| Crystal | System | Theory | Remark | EB(Ni 2p3/2) − EB(substrate Ni 2p3/2) [eV] |
|---|---|---|---|---|
| bare NiSi(010), in the setting Pnma, whose b is the shortest axis | surface Ni atom (bonded to H and 4 Si, and to Si of the adsorbate; 0.2 Å above the adsorbate-free surface's top heavy atom) beside intact adsorbed SiH3(NEt2), coverage 0.89 per nm² | RPBE ΔSCF on r2SCAN+rVV10 geometries | its lab check passed, but had no case like this; the thin slab distorts; the surface is metastable, as it has a lower form | 0.02 |